Formula  Symmetry  Case  Theory  Result
BiSbSe3  C2/m, monoclinic  isolated sheet, 1 layer  PBE+D3(BJ)  mean distance to the nearest neighbour 2.686 Å; height between the outermost atoms 6.925 Å; lattice constant a 3.969 Å; lattice constant b 14.43 Å
delta-AuSn (11-20) surface  P6_3/mmc, hexagonal  6.5 Å film  DFT-PBEsol  mean distance to the nearest neighbour 2.802 Å; distance between the film's outermost nuclei 4.346 Å
ordered GaP0.2As0.8 (11-20) surface  R3m, rhombohedral  4.0 Å film  DFT-PBE  mean distance to the nearest neighbour 2.395 Å; distance between the film's outermost nuclei 2.575 Å; shortest distance between two atoms 2.311 Å
AuPdSn2 (11-20) surface  P-3m1, trigonal  8.5 Å film  DFT-PBE  mean distance to the nearest neighbour 2.748 Å; distance between the film's outermost nuclei 6.390 Å; shortest distance between two atoms 2.688 Å
monoclinic hafnia (001) surface  -  10.3 Å film  DFT-PBEsol  mean distance to the nearest neighbour 2.012 Å; distance between the film's outermost nuclei 9.927 Å; shortest distance between two atoms 1.952 Å
MoN2Zr (11-20) surface  P-6m2, hexagonal  5.9 Å film  DFT-PBEsol  mean distance to the nearest neighbour 2.078 Å; distance between the film's outermost nuclei 4.589 Å; shortest distance between two atoms 1.988 Å
Ag3CsS2 (100) surface  C2/m, monoclinic  21.9 Å film  DFT-PBEsol  mean distance to the nearest neighbour 2.620 Å; distance between the film's outermost nuclei 21.94 Å; shortest distance between two atoms 2.289 Å
Al2Co2Ga (11-20) surface  P3m1, trigonal  4.0 Å film  DFT-PBEsol  mean distance to the nearest neighbour 2.389 Å; distance between the film's outermost nuclei 2.382 Å; shortest distance between two atoms 2.378 Å